Computed values

DFT-HSE06 run on half-Heusler YbPtSb, neutral antisite ytterbium on the platinum sublattice (Yb_Pt), 24-atom simulation cell, with respect to the elemental phases (remark: doubtful: it includes the strain energy of another functional's geometry) finished: defect formation energy = 2.5 eV
rVV10 run on InSb₅Se₄Te₅ [#8], two-dimensional (2D) nanosheet, thickness of 2 layers (remark: doubtful) finished: ionization energy = 5.0 eV
DFT-HSE06 run on Hf2Ti3Rh [R-3m], Co substituting for Rh, 1 in 4 finished: density of states within about 0.4 eV of the Fermi level = 0.948 states/eV per atom
HISS run on MAX-phase Mo₂GaC, (101̄0)-oriented surface, 5.3 Å thin film finished: density of states within about 0.2 eV of the Fermi level = 0.536 states/eV per atom
DFT-r2SCAN run on TiNbW₂Al₁₂ [#47], neutral antisite niobium on the tungsten sublattice (Nb_W), 32-atom simulation cell, with respect to the elemental phases finished: defect formation energy = -1.4 eV
DFT-r2SCAN run on MgZrZn2 [P4/mmm], (110) surface, 10.9 Å film finished: calculated band gap = 0.0 eV
DFT-PBEsol run on B2 TiCo, scandium incorporated on the titanium sublattice (Sc_Ti), substituted fraction x = 1/16 finished: substitution energy = 0.2 eV
DFT-r2SCAN run on Sr₄Au₅Ge₃ [#8], zinc incorporated on the gold sublattice (Zn_Au) (site 4 of 5), substituted fraction x = 1/15 finished: substitution energy = 0.6 eV
DFT-PBEsol run on Ti₃W₃Al₂ [#155], (101̄0)-oriented surface, 8.2 Å thin film finished: surface energy = 2.4 J/m2
M05 run on Mg3Y2Si3N8 [Pm], neutral Mg vacancy (site 2 of 2), 32-atom cell (remark: doubtful) finished: calculated widest gap near the Fermi level = 2.099 eV
DFT-PBEsol run on SrMgZn₂ [#166] finished: bulk modulus = 36 GPa
DFT-r2SCAN run on half-Heusler VRuSb [F-43m] finished: energy of formation = -0.3 eV/atom
DFT-PBEsol run on CaPt₂Ga₂ [#129], (100)-oriented surface, 8.2 Å thin film finished: density of states within about 0.2 eV of the Fermi level = 0.458 states/eV per atom
DFT-PBEsol run on SnPb2Cd2S5 [Cm] (remark: doubtful: the cell and its end members may not have kept one structure) finished: energy of mixing from Pb3Cd2S5 and Sn3Cd2S5 in the C2/m structure = 0.178 meV/atom
DFT-PBEsol run on MgLa3Pt2AuIn2 [Amm2] finished: elastic Debye temperature = 201.4 K
DFT-PBEsol run on LaOH [#216], neutral lithium interstitial (Liᵢ), supercell of 24 atoms finished: largest spin moment on one atom = 0.152 μB